Computed values

compound & space group & case & functional & remark & result \\
\hline
Si₃N₄/Si(001) interface & - & N atom (bonded to 1 H at 1.01 Å and 2 Si at 1.69 to 1.70 Å; 4.4 Å into the amorphous Si3N4 from the interface) in a stack & HSE06 ΔSCF & atoms' shifts narrowly missed their lab check; one small model of the interface & core-level N 1s binding-energy shift (relative to the mean line inside the amorphous Si3N4) 0.20 eV \\
β-Si3N4(0001) with 6.0 NH2 and 6.0 NH per nm² & - & N atom (in C2H11AlHfN3; bonded to H, Al and Hf; donating an H bond to N) of the adsorbed product of the step Hf-N-H* + AlMe3 → Hf-N-AlMe2* + CH4 (earlier: HfCl4 binds at N-H and loses Cl as HCl, then NH3 replaces the grafted group's Cl with NH2, releasing HCl (three times)), coverage 0.67 per nm² & HSE06 ΔSCF on r2SCAN+rVV10 geometries & not checked against measurements; the product may have lower forms & core-level N 1s binding-energy shift (relative to N bonded to 3 H in gaseous NH3) -6.16 eV \\
uncovered (111) face of rhodium & - & N atom (bonded to 2 C and Si, and to Rh of the surface) of intact adsorbed SiMe3(NMe2), surface concentration Γ = 1.01 nm⁻² & PBEsol ΔSCF on r2SCAN+rVV10 geometries & not checked against measurements & core-level N 1s binding-energy shift (relative to N bonded to 2 C and Si in gaseous SiMe3(NMe2), after adding the adsorbate-free surface's work function) 0.71 eV \\
wurtzite GaN & No. 186 & substitutional lithium on the gallium site, charge -2, atom: N with 3 Ga at 1.88 to 1.89 Å and 1 Li at 2.03 Å, 2.0 Å from the defect & r2SCAN ΔSCF & such values missed their lab check & core-level N 1s binding-energy shift (relative to the perfect crystal) -1.76 eV; initial-state part of the N 1s shift (relative to the perfect crystal) -1.86 eV; final-state (screening) part of the N 1s shift (relative to the perfect crystal) 0.10 eV \\
dried a-SiO₂ slab with a free OH coverage of 1.4 nm⁻² and strained Si exposed at the surface & - & N atom (bonded to 2 H and C, and to Si of the surface) of intact adsorbed BuNH2, surface concentration Γ = 0.69 nm⁻² & HSE06 ΔSCF on r2SCAN+rVV10 geometries & not checked against measurements; one small patch, and a learned potential made the glass; the surface is metastable, as it has a lower form & core-level N 1s binding-energy shift (relative to N bonded to 2 H and C in gaseous BuNH2) 2.75 eV \\
amorphous Al2O3 with 7.2 F per nm² & - & N atom (bonded to 3 H, and to Al of the surface) of intact adsorbed NH3, coverage 0.90 per nm² & r2SCAN ΔSCF on r2SCAN+rVV10 geometries & not checked against measurements; one small patch, and a learned potential made the glass; the surface is metastable, as it has a lower form; a bond of the surface opens & core-level N 1s binding-energy shift (relative to N bonded to 3 H in gaseous NH3) 2.33 eV; initial-state part of the N 1s shift (relative to N bonded to 3 H in gaseous NH3) 3.47 eV; final-state (screening) part of the N 1s shift (relative to N bonded to 3 H in gaseous NH3) -1.14 eV \\
SiO₂/Si₃N₄ stack (structure 2) & - & N atom (bonded to 2 Si at 1.62 to 1.63 Å with an angle of 127°; 0.0 Å from the defect's centre; 5.1 Å into the amorphous Si3N4 from the interface) at an N dangling bond (backed by two Si) (charge -1; 5.1 Å into the amorphous Si3N4 from the interface) in a stack & HSE06 ΔSCF & atoms' shifts narrowly missed their lab check; one small model of the interface & core-level N 1s binding-energy shift (relative to the mean line inside the amorphous Si3N4 without the defect) -2.87 eV \\
2H-WS₂ & No. 194 & substitutional carbon on the sulfur site adjacent to substitutional nitrogen on the sulfur site, 2H polytype, at the measured lattice, charge -1, atom: N with 1 C at 1.68 Å and 3 W at 2.04 Å, part of the defect & HSE06 ΔSCF on r2SCAN geometries & such values missed their lab check & core-level N 1s binding-energy shift (relative to N on S's site at charge -1) 1.30 eV \\
slab of Al₀.₂₅Ga₀.₇₅N with SiO₂-covered polar faces & - & N atom (bonded to 4 Al at 1.90 to 1.92 Å; 3.3 Å into the Al0.25Ga0.75N from the interface at the N face (000-1) of Al0.25Ga0.75N) in a stack & PBEsol ΔSCF on HSE06 geometries & atoms' shifts narrowly missed their lab check; one small model of the interface & core-level N 1s binding-energy shift (relative to the mean line inside the Al0.25Ga0.75N) -0.03 eV; initial-state part of the N 1s shift (relative to the mean line inside the Al0.25Ga0.75N) -0.46 eV; final-state (screening) part of the N 1s shift (relative to the mean line inside the Al0.25Ga0.75N) 0.43 eV \\
bare Al(111) & - & N atom (bonded to 2 C and Si, and to Al of the surface) of intact adsorbed SiMe3(NMe2), coverage 0.91 per nm² & RPBE ΔSCF on r2SCAN+rVV10 geometries & not checked against measurements; the hole is probably overscreened in this small cell & core-level N 1s binding-energy shift (relative to N bonded to 2 C and Si in gaseous SiMe3(NMe2), after adding the adsorbate-free surface's work function) 0.36 eV \\
hydroxylated monoclinic HfO2(-111), with 2.3 terminal OH and 2.3 bridging OH per nm² & - & N atom (bonded to 2 C and Si, and to Hf of the surface) of intact adsorbed trimethyl(pyrrolidino)silane, coverage 0.76 per nm² & HSE06 ΔSCF on r2SCAN+rVV10 geometries & not checked against measurements & core-level N 1s binding-energy shift (relative to N bonded to 2 C and Si in gaseous SiMe3(NC4H8)) 0.66 eV \\
wurtzite AlN & - & substitutional tin on the aluminum site, charge +1, atom: N with 3 Al at 1.90 to 1.91 Å and 1 Sn at 2.03 Å, 2.0 Å from the defect & r2SCAN ΔSCF & such values missed their lab check & core-level N 1s binding-energy shift (relative to the perfect crystal) 0.97 eV; initial-state part of the N 1s shift (relative to the perfect crystal) 1.22 eV; final-state (screening) part of the N 1s shift (relative to the perfect crystal) -0.25 eV \\
bare amorphous InGaZnO4 & - & N atom (bonded to 2 C and Zr) of intact adsorbed Zr(NMe2)4, coverage 0.86 per nm² & r2SCAN ΔSCF on r2SCAN+rVV10 geometries & not checked against measurements; one small patch, and a learned potential made the glass; partly dissociated, with a bond stretched by over 18% & core-level N 1s binding-energy shift (relative to N bonded to 2 C and Zr in gaseous Zr(NMe2)4) 0.83 eV; initial-state part of the N 1s shift (relative to N bonded to 2 C and Zr in gaseous Zr(NMe2)4) 1.81 eV; final-state (screening) part of the N 1s shift (relative to N bonded to 2 C and Zr in gaseous Zr(NMe2)4) -0.98 eV \\
slab of Al₀.₂₅Ga₀.₇₅N with Si₃N₄-covered polar faces & - & N atom (bonded to 1 H at 1.02 Å and 3 Si at 1.79 to 1.91 Å; 3.4 Å from the defect's centre; 3.2 Å into the amorphous Si3N4 from the interface at the metal face (0001) of Al0.25Ga0.75N) at an N vacancy (charge 0; spin moment 1 μB; 3.4 Å into the amorphous Si3N4 from the interface at the metal face (0001) of Al0.25Ga0.75N) in a stack & PBEsol ΔSCF on HSE06 geometries & atoms' shifts narrowly missed their lab check; one small model of the interface; the mean of any spin-split line; includes this model's interface dipole & core-level N 1s binding-energy shift (relative to the mean line inside the Al0.25Ga0.75N without the defect) 2.25 eV \\
Ru(0001) with one hcp-bound O atom per four top-layer Ru atoms (2×2 periodicity) & - & N atom (bonded to 2 C and Zr, and to Ru of the surface; one of 2 alike) of intact adsorbed Zr(NMe2)4, surface concentration Γ = 0.99 nm⁻² & r2SCAN ΔSCF on r2SCAN+rVV10 geometries & not checked against measurements & core-level N 1s binding-energy shift (relative to N bonded to 2 C and Zr in gaseous Zr(NMe2)4, after adding the adsorbate-free surface's work function) -0.13 eV; initial-state part of the N 1s shift (relative to N bonded to 2 C and Zr in gaseous Zr(NMe2)4, after adding the adsorbate-free surface's work function) 2.21 eV; final-state (screening) part of the N 1s shift (relative to N bonded to 2 C and Zr in gaseous Zr(NMe2)4, after adding the adsorbate-free surface's work function) -2.34 eV \\
clean TiN(100) & - & N atom (in N2; bonded to N, and to Ti of the surface) of reacted N2O (split into N2 (on Ti) and O (on Ti)), surface concentration Γ = 0.86 nm⁻² & PBEsol ΔSCF on r2SCAN+rVV10 geometries & not checked against measurements; other products may be lower & core-level N 1s binding-energy shift (relative to N bonded to N and O in gaseous N2O, after adding the adsorbate-free surface's work function) -9.14 eV \\
Si3N4 on the polar faces of GaN & - & N atom (bonded to 3 Si at 1.74 to 1.78 Å; 2.9 Å from the defect's centre; 4.2 Å into the amorphous Si3N4 from the interface at the Ga face (0001) of GaN) at an N vacancy (charge 0; spin moment 1 μB; 5.1 Å into the amorphous Si3N4 from the interface at the Ga face (0001) of GaN) in a stack & r2SCAN ΔSCF on HSE06 geometries & atoms' shifts narrowly missed their lab check; one small model of the interface; the mean of any spin-split line; includes a wider rearrangement of the stack; atoms move off their sites & core-level N 1s binding-energy shift (relative to the same atom without the defect) 0.02 eV \\
Si(100)-(2×1) with the dangling bond of every dimer atom saturated by one Cl & - & N atom (in C4H12N2Sn; bonded to 2 C and Sn; N-C 1.44 to 1.45 Å, N-Sn 2.02 Å) of reacted Sn(NMe2)4 (split into C4H12Cl2N2Sn (with Cl2 from the slab, with no bond to the surface) and 2 × C2H6N (on Si)), surface concentration Γ = 0.85 nm⁻² & PBEsol ΔSCF on r2SCAN+rVV10 geometries & not checked against measurements; other products may be lower & core-level N 1s binding-energy shift (relative to N bonded to 2 C and Sn in gaseous Sn(NMe2)4) 0.07 eV \\
Ir(111), with a quarter layer of O in fcc hollows (2×2) & - & N atom (bonded to 2 C and Si) of intact adsorbed SiMe3(NMe2), coverage 0.98 per nm² & RPBE ΔSCF on r2SCAN+rVV10 geometries & not checked against measurements; at best metastable, as a reacted form is lower & core-level N 1s binding-energy shift (relative to N bonded to 2 C and Si in gaseous SiMe3(NMe2), after adding the adsorbate-free surface's work function) -0.07 eV \\
2H-MoS2 & P63/mmc & N on S's site next to N on S's site, 2H polytype, at the measured lattice, charge 0, atom: N with 1 N at 1.53 Å and 3 Mo at 2.03 Å, part of the defect & r2SCAN ΔSCF & such values missed their lab check & core-level N 1s binding-energy shift (relative to N on S's site at charge -1) 2.59 eV; initial-state part of the N 1s shift (relative to N on S's site at charge -1) 2.17 eV; final-state (screening) part of the N 1s shift (relative to N on S's site at charge -1) 0.42 eV \\
bare NiAl(110) & - & N atom (bonded to H and 2 C, and to Al of the surface) of intact adsorbed HNEtMe, coverage 1.08 per nm² & RPBE ΔSCF on r2SCAN+rVV10 geometries & not checked against measurements & core-level N 1s binding-energy shift (relative to N bonded to H and 2 C in gaseous HNEtMe, after adding the adsorbate-free surface's work function) 0.20 eV \\
Mo(110), with half a layer of O in threefold hollows (2×1) & - & N atom (bonded to N and C, and to 2 Mo of the surface) of intact adsorbed benzotriazole, coverage 0.89 per nm² & PBEsol ΔSCF on r2SCAN+rVV10 geometries & not checked against measurements & core-level N 1s binding-energy shift (relative to N bonded to N and C in gaseous benzotriazole, after adding the adsorbate-free surface's work function) -0.24 eV \\